First-principles data

* lithium niobate-type magnesium metatitanate(11-20) slab, 5.1 Å slab: HSE γ_surf 1.3 J/m²
* ytterbium(II) bromide (YbBr2) (Pbcn, #60), (001) face, 10.8 Å slab: HSE mean NN distance 2.884 Å, distance between the top and bottom atomic planes of the slab 9.939 Å, minimum distance between any two atoms 2.843 Å
* ZnLiRbO2(100) slab (I-4m2, #119), 7.0 Å slab: HSE VBM depth below vacuum 5.1 eV
* CoTi, (001)-cut slab, t ≈ 8 Å, outermost Co atoms replaced with Al: GGA-PBEsol work function Φ 4.7 eV
* Ti5Mg(11-20) slab (P-6m2, #187), 8.8 Å slab: LDA work function Φ 3.3 eV
* VRh8, (100) film, about 8 Å thick ({110} on the underlying cubic axes), with Ni for the outermost Rh: LDA magnetization M 0.0 Bohr magnetons per atom
* SnRb2Sb2 (Ibam, #72), neutral rubidium monovacancy, 30-atom simulation cell: GGA-PBEsol (remark: doubtful: it relaxed to a cell whose proportions differ from the given one's by over 8%) computed largest eigenvalue gap in the neighborhood of the Fermi level 0.589 eV, computed occupied-unoccupied gap 0.000 eV
* GaIn4As2Sb3(100) slab (Imm2, #44), 6.7 Å slab: r²SCAN electron affinity (EA) 4.4 eV
* LaYS2 (R-3m): rev-vdW-DF2 DOS near E_F (about ±0.2 eV) 0.529 states/eV per atom, mean Fermi speed 6.139 10⁵ m/s
* AgCN4H4 (P-1, #2), silver-site platinum, 1/4 substitution: HSE06+D3(BJ) (remark: doubtful) computed largest eigenvalue gap in the neighborhood of the Fermi level 1.585 eV
* ZnAu2Pt (P4/mmm, #123), neutral zinc monovacancy, vs. pure elements, 32 atoms/cell: PET-OMat-S (machine-learned potential) defect formation enthalpy ΔH_f 1.3 eV
* La3Cu2BiO8 (P4mm), Cr substituting for Cu (site 1 of 2), 1 in 4: r²SCAN lattice parameter along the a axis 3.989 Å, cell length c 12.62 Å, mean distance between the dopant and its 4 nearest neighbours 1.947 Å, relative change in volume per atom 0.856 %
* Sr2MoWO6 (C2/m): MS1 (remark: doubtful) DOS near E_F (about ±0.4 eV) 0.359 states/eV per atom
* Au4Sc(001) slab (I4/m, #87), 6.0 Å slab: r²SCAN mean NN distance 2.849 Å, distance between the top and bottom atomic planes of the slab 4.035 Å, minimum distance between any two atoms 2.811 Å
* Ga2CaB2O7 (R-3c, #167): MACE-MPA-0 (machine-learned potential) highest zone-center phonon frequency of the computed cell 1220 cm^-1
* Al4FeMn(101) slab (P4/mmm, #123), 5.6 Å slab: GGA-PBEsol (remark: doubtful) magnetization M 0.2 Bohr magnetons per atom
* Sr3MgIn (C2/c), Si substituting for In, 1 in 6: GGA-PBEsol lattice parameter along the a axis 5.727 Å, unit-cell edge length b 22.08 Å, cell length c 5.724 Å, mean distance between the dopant and its 8 nearest neighbours 3.363 Å, relative change in volume per atom -1.597 %
* Co4La2SiGeN2 (Amm2, #38): MACE-MPA-0 (machine-learned potential) Hill-averaged shear modulus G_H 60.88 GPa, Young's modulus (Voigt–Reuss–Hill average) 157.1 GPa, highest zone-center phonon frequency of the computed cell 582.3 cm^-1, ΔE_mix vs. Cmcm LaCo2GeN and Cmcm LaCo2SiN 0.779 meV atom⁻¹, Poisson's ratio (Voigt–Reuss–Hill average) 0.290, longitudinal acoustic velocity (polycrystalline average) 5.188 km s⁻¹
* TiSiSb(100) slab (P4/nmm, #129), 5.4 Å slab: HSE DOS near E_F (about ±0.2 eV) 0.465 states/eV per atom
* Ni3Co5 (Cmmm, #65), cobalt-site platinum (site 1 of 3), 1/20 substitution: GGA-PBEsol DOS near E_F (about ±0.4 eV) 1.109 states/eV per atom, spin polarization P close to the Fermi level -65.09 %, total spin moment m_s of the cell 39.83 μB, largest on-site spin moment 1.722 μB
* ZnMg3Ca2 (P6_3/mmc, #194): LDA DOS near E_F (about ±0.4 eV) 0.589 states/eV per atom
* NbO2I, sheet: HSE VBM depth below vacuum 6.3 eV
* ZrHfSe2H4 (Pm, #6): GW (G0W0@PBEsol) computed E_gap 1.1 eV
* CsCl-type cesium hydride(110) slab (Pm-3m, #221), 13.1 Å slab: HSE (remark: doubtful: the cell, or its vacuum, may be too small for this result) electron affinity (EA) 0.6 eV
* SnSc4C2Se (P-6m2, #187): HSE DOS near E_F (about ±0.4 eV) 0.182 states/eV per atom
* La2NSeF(110) slab (C2/m, #12), 7.6 Å slab: LDA (remark: doubtful: it includes the strain energy of another functional's geometry) γ_surf 1.2 J/m²
* NbTlOF4 (C2, #5), niobium-site germanium, 1/4 substitution: GGA-PBEsol lattice parameter along the a axis 12.02 Å, unit-cell edge length b 3.916 Å, cell length c 7.732 Å, mean distance between the dopant and its 6 nearest neighbours 1.846 Å, relative change in volume per atom -2.382 %
* gold (Au) (R-3m, #166), (0001) face, 7.1 Å slab: r²SCAN (remark: doubtful) work function Φ 5.2 eV [measured: Au (phase not stated): work function 5.1 eV (clean surface in vacuum)]
* Be4RbAs3 (P4/mmm, #123), neutral beryllium monovacancy, vs. pure elements, 32 atoms/cell: MACE-MPA-0 (machine-learned potential) defect formation enthalpy ΔH_f 0.4 eV
* AlZnAg2Sc4 (R-3m, #166), neutral silver-on-aluminum antisite, vs. pure elements, 32 atoms/cell: r²SCAN defect formation enthalpy ΔH_f 0.4 eV
* tin(IV) sulfide (SnS2) (Fm-3m, #225): GGA-PBEsol V/N 22 A^3/atom
* RuHfSi(100) slab (Pnma, #62), 15.9 Å slab: GGA-PBEsol γ_surf 2.9 J/m²